DFT (r2SCAN) run on Ni2Sc6Te [Immm] finished: net spin moment (with spin-orbit coupling) = 0.50 μB per formula unit
DFT (r2SCAN) run on Sc5Bi2As2 [Cmce] finished: net spin moment (with spin-orbit coupling) = 2.63 μB per formula unit
DFT (r2SCAN) run on BiO12Pu3Rb4 [I4/mmm] finished: net spin moment (with spin-orbit coupling) = 4.71 μB per formula unit
DFT (r2SCAN) run on MgPuS2 [P-3m1] finished: net spin moment (with spin-orbit coupling) = 1.94 μB per formula unit
r2SCAN+U+rVV10 run on Cl8Fe7O18Sb10 [P-1] finished: net spin moment (with spin-orbit coupling) = 4.00 μB per formula unit
DFT (r2SCAN) run on Sn3Y3Zn [C2/m] finished: net spin moment (with spin-orbit coupling) = 0.47 μB per formula unit
DFT (r2SCAN) run on Ba6AuZn2 [C2/m] finished: net spin moment (with spin-orbit coupling) = 0.57 μB per formula unit
DFT (r2SCAN) run on PtRu4V5 [P4/mmm] finished: net spin moment (with spin-orbit coupling) = 0.93 μB per formula unit